## monoclinic PbCdSn₂S₄ in No. 10
r²SCAN results
Voigt–Reuss–Hill shear modulus: 28.67 GPa
aggregate Young's modulus Y (VRH): 74.59 GPa
Poisson's ratio νH in the Hill approximation: 0.301
aggregate compressional wave velocity VP: 4.125 km/s
transverse sound velocity vt of the polycrystalline aggregate: 2.201 km/s
θD from the mean sound velocity: 253.6 K

## hexagonal KNbSe₂ in No. 194
SG4 results
Voigt–Reuss–Hill shear modulus: 41.25 GPa
aggregate Young's modulus Y (VRH): 101.9 GPa
C11: 118.9 GPa
C12: 39.44 GPa
C13: 31.91 GPa

## hexagonal YPd₂Al₃ in No. 191
PET-OMAD-S (machine-learned potential) results
Voigt–Reuss–Hill shear modulus: 64.25 GPa
aggregate Young's modulus Y (VRH): 161.6 GPa
C11: 181.4 GPa
C12: 61.96 GPa
C13: 72.03 GPa
C33: 237.0 GPa

## tetragonal Pd₄Ag₂ZnCd in No. 123
PET-MAD-S 1.6 (machine-learned potential) results
Voigt–Reuss–Hill shear modulus: 32.76 GPa
aggregate Young's modulus Y (VRH): 90.36 GPa
C11: 175.8 GPa
C12: 73.78 GPa
C13: 121.8 GPa
C33: 136.3 GPa

## V10Cr in C2/m
MACE-MPA-0 (machine-learned potential) results
Voigt–Reuss–Hill shear modulus: 35.12 GPa
aggregate Young's modulus Y (VRH): 99.53 GPa
Poisson's ratio νH in the Hill approximation: 0.417
aggregate compressional wave velocity VP: 6.168 km/s
transverse sound velocity vt of the polycrystalline aggregate: 2.326 km/s
θD from the mean sound velocity: 333.7 K

## monoclinic La₄AlSiNO₈ in No. 14
GGA-PBEsol results
Voigt–Reuss–Hill shear modulus: 53.93 GPa
aggregate Young's modulus Y (VRH): 140.7 GPa
Poisson's ratio νH in the Hill approximation: 0.305
aggregate compressional wave velocity VP: 5.954 km/s
transverse sound velocity vt of the polycrystalline aggregate: 3.155 km/s

## tetragonal Sc₃Au₄ in No. 139
MACE-MPA-0 (machine-learned potential) results
Voigt–Reuss–Hill shear modulus: 41.69 GPa
aggregate Young's modulus Y (VRH): 108.9 GPa
C11: 122.5 GPa
C12: 80.02 GPa
C13: 68.41 GPa
C33: 167.8 GPa

## CsInCdCl6 in P312, on the lattice of CsGaCdCl6
PET-OMAD-S (machine-learned potential) results
Voigt–Reuss–Hill shear modulus: 6.14 GPa
aggregate Young's modulus Y (VRH): 16.86 GPa
C11: 34.81 GPa
C12: 20.47 GPa
C13: 18.04 GPa
C33: 23.70 GPa